Calculated properties

r²SCAN gives V$_{4}$CrGa (#12) a single-crystal elastic constant C46 of -5.6 GPa.